formula & space group & system & method & remark & highest zone-center phonon [cm⁻¹] \\
\hline
Ca2ZrO4 & Pbam, no. 55 & - & DFT (PBEsol) & without LO-TO splitting & 640 \\
PtSeSO8 & Cm, no. 8 & biaxially strained by +1.6% in the (010) plane & rVV10 & without LO-TO splitting & 1247 \\
TaPSe & Immm, no. 71 & - & r2SCAN meta-GGA & without LO-TO splitting & 348 \\
NaAg3ZrSe4 & P-43m, no. 215 & biaxially strained by -2% in the (111) plane & r2SCAN meta-GGA & without LO-TO splitting & 272 \\
LaNiGe & P4/nmm, no. 129 & - & PET-OMat-S (machine-learned potential) & without LO-TO splitting & 196 \\
VNb2 & Cmmm, no. 65 & - & r2SCAN meta-GGA & without LO-TO splitting & 237 \\
Cs2KI3 & P-3m1, no. 164 & - & r2SCAN meta-GGA & without LO-TO splitting & 110 \\
Nb4WCr & P4/mmm, no. 123 & - & r2SCAN meta-GGA & without LO-TO splitting & 259 \\